The point defect P_O (2-fold site) in weberite calcium pyroantimonate (1 in 28) was studied in r2SCAN meta-GGA, where its total spin moment per cell equals 1 μB and its largest local magnetic moment (spin contribution) equals 0.478 μB.